Calculated properties

Crystal, Symmetry, Case, Theory, Remark, Result
CaRhZn₂, R3m, -, WC, -, electronic DOS in a window of about ±0.2 eV centered on the Fermi energy 0.502 states/eV per atom; avg. Fermi velocity vF 4.624 10⁵ m/s
RuPd₂NiGe₂, P-4m2, +1.5% uniaxial deformation along [001], DFT-PBEsol, -, electronic DOS in a window of about ±0.2 eV centered on the Fermi energy 0.789 states/eV per atom; energy relative to the unstrained structure 1.603 meV/atom; stress along the uniaxial loading direction (positive for tension) 2.418 GPa
Mg2Sc3Ag, P4/mmm, -, DFT-PBEsol, -, "electronic DOS in a window of about ±0.2 eV centered on the Fermi energy 1.060 states/eV per atom; direction-averaged ωp 3.594 eV; free-carrier plasma energy in the ab plane 3.651 eV; intraband plasma frequency ωp (E ∥ c) 3.479 eV; bulk resistivity × MFP, directional mean 12.92 10⁻¹⁶ Ω m²; product of resistivity and electron mean free path in the ab plane 12.62 10⁻¹⁶ Ω m²"
BaLaIr₂Ge₆, Amm2, constrained to the BaSrIr₂Ge₆ lattice, DFT-PBEsol, -, electronic DOS in a window of about ±0.2 eV centered on the Fermi energy 0.328 states/eV per atom
Co₂TaSi₂, I4/mmm, -, HISS+SOC, -, electronic DOS in a window of about ±0.2 eV centered on the Fermi energy 0.282 states/eV per atom
CaScZn₄, Pmmm, -, vdW-DF2, -, electronic DOS in a window of about ±0.2 eV centered on the Fermi energy 0.675 states/eV per atom
YAlSi₂, P-3m1, -, HISS, doubtful, electronic DOS in a window of about ±0.2 eV centered on the Fermi energy 0.264 states/eV per atom
PdSe₂F, C222₁, "+3% uniaxial deformation along [100], cell otherwise fixed", DFT-HSE06, -, electronic DOS in a window of about ±0.2 eV centered on the Fermi energy 0.332 states/eV per atom; energy relative to the unstrained structure 3.734 meV/atom; stress along the uniaxial loading direction (positive for tension) 2.066 GPa
AgHfZn4, P6/mmm, on the lattice of MgHfZn4, DFT-HSE06, -, electronic DOS in a window of about ±0.2 eV centered on the Fermi energy 0.339 states/eV per atom
LaPtBN, P4/nmm, -, DFT-PBEsol, -, electronic DOS in a window of about ±0.2 eV centered on the Fermi energy 0.309 states/eV per atom; Voigt–Reuss–Hill shear modulus 87.27 GPa; E_Hill 226.2 GPa; elastic constant C11 265.9 GPa; elastic constant C12 167.8 GPa; elastic constant C13 108.9 GPa
MgLaCu₂, Fm-3m, (111) plane strained biaxially by +2.4%, DFT (LDA), -, electronic DOS in a window of about ±0.2 eV centered on the Fermi energy 0.716 states/eV per atom; avg. Fermi velocity vF 4.174 10⁵ m/s; mean in-plane normal stress in the tension-positive convention 1.875 GPa
CrMoCo₈, P4/m, -, DFT-PBEsol, doubtful, electronic DOS in a window of about ±0.2 eV centered on the Fermi energy 1.394 states/eV per atom; spin polarisation near the Fermi level -23.20 %; Voigt–Reuss–Hill shear modulus 125.3 GPa; E_Hill 319.7 GPa; elastic constant C11 368.5 GPa; elastic constant C12 143.2 GPa
MnFe5, F-43m, at 5 GPa, OFR2, -, electronic DOS in a window of about ±0.2 eV centered on the Fermi energy 0.638 states/eV per atom; spin polarisation near the Fermi level 13.92 %; largest atomic spin magnetic moment 3.447 Bohr magnetons
SrPdSb, P-6m2, -, TM, -, electronic DOS in a window of about ±0.2 eV centered on the Fermi energy 0.503 states/eV per atom; avg. Fermi velocity vF 5.955 10⁵ m/s
Si₄C₃Ge, Pmm2, "ε_biax = +2% in the (001) plane, all other strains zero", r2SCAN+SOC, -, electronic DOS in a window of about ±0.2 eV centered on the Fermi energy 0.092 states/eV per atom; mean in-plane normal stress in the tension-positive convention 6.921 GPa
IrNiCuAl₃, P4mm, -, WC, -, electronic DOS in a window of about ±0.2 eV centered on the Fermi energy 0.235 states/eV per atom